First-principles data

| compound | symmetry | theory | longitudinal speed of sound in a polycrystal [km/s] | transverse speed of sound in a polycrystal [km/s] | elastic Debye temperature [K] |
|---|---|---|---|---|---|
| K2S | Fm-3m | r2SCAN | 4.289 | 2.326 | 238.8 |